Simulation summary

Calculations on intergranular diffusion of Fe along the Σ9 (221)[1-10] symmetric tilt boundary in fcc Cu with DFT (PBEsol) (remark: the same calculation in r2SCAN missed its lab check) yield a vacancy-mediated migration barrier of substitutional Fe on Cu sites along [1-10], as an Fe–vacancy pair of 0.45 eV, a vacancy-mediated migration barrier of substitutional Fe on Cu sites along [11-4], as an Fe–vacancy pair of 0.45 eV, an energy barrier for Fe interstitial or interstitialcy migration along [1-10] of 0.32 eV and an energy barrier for Fe interstitial or interstitialcy migration along [11-4] of 0.59 eV.